First-principles data

Formula	Symmetry	System	Theory	Result
Re	P63/mmc	+3% uniaxial strain along [0001], other dimensions held	EAM (force field)	elastic strain energy 27.24 meV/atom; uniaxial stress (tension positive) 19.42 GPa
trigonal InAl2BP4	P3m1, #156	+1.5% axial strain in the [0001] direction	r²SCAN	lowest zone-center optical phonon frequency (negative if imaginary) 59.22 cm^-1